{"compound": "amorphous SiO2 with 4.1 OH per nm²", "system": "reaction O-H* + Ru(EtCp)2 → O-Ru(EtCp)* + EtCpH (Ru(EtCp)2 = bis(ethylcyclopentadienyl)ruthenium) at a full inhibitor layer of HCOOH (bound by HCOOH + OH* → CHO2* + H2O; 4.1 per nm²), less one molecule per cell,, 1.45 nm² cell, gas at 10 Pa", "method": "transition-state theory on rev-vdW-DF2//r²SCAN+rVV10", "remark": "not checked against measurements; from a constrained structure, not a true saddle; one patch of a glass that a learned potential made; the slab has a lower form; with estimated vibrations", "Arrhenius Ea of the reaction from the adsorbed state at 250 °C [eV]": 2.81, "log10 of the rate constant from the adsorbed state in s⁻¹ at 250 °C": -16.0, "log10(k_−1/s⁻¹) for the reverse step at 250 °C": 6.9, "log10 of the reactive sticking coefficient at 250 °C": -28.1}